compound & space group & system & functional & remark & result \\
\hline
Be-doped monoclinic HfO2 (P21/c) with Be on 9.38% of cation sites and charge-compensating vacancies on 4.69% of O sites & - & fully relaxed Hf29Be3O61 supercell, one special quasi-random structure & r2SCAN & - & mean static k value at fixed strain 16.2; minimum principal value of the static relative permittivity tensor at fixed strain 14.3; middle principal static relative permittivity at fixed strain 16.8; maximum principal static dielectric constant, strain-clamped 17.6 \\
an O vacancy in amorphous InGaZnO4 (cooled at 3 K/ps) & - & 168-atom sample no. 8, Fermi level at the conduction band minimum, against ½O2 & HISS & a learned potential made the glass; not checked against measurements; corrected for the glass's own relaxation & minimum formation energy among the sites for charge +2 3.05 eV \\
Mo & Im-3m & Nb migration by the vacancy mechanism, on Mo's site, paired with a vacancy of Mo & optB86b-vdW on r2SCAN geometries & the same calculation in r2SCAN missed its lab check on differences between solutes & diffusion activation energy at the equilibrium vacancy concentration 4.12 eV; diffusion activation energy at constant vacancy concentration 1.22 eV \\
gaseous FCO⁺ & - & singlet, cation of: fluoroformyl radical & ωB97X-D3(BJ) & - & q_Hirshfeld(C) 0.65 e; q_Hirshfeld(O) 0.11 e; q_Hirshfeld(F) 0.23 e \\